DFT results

Crystal & Symmetry & System & Method & E_strain [meV per atom] & Applied uniaxial stress (σ > 0 for tension) [GPa] \\
\hline
trigonal SiGe & P3m1, #156 & uniaxial strain ∥ [0001]: +1% & PBE & 0.981 & 1.516 \\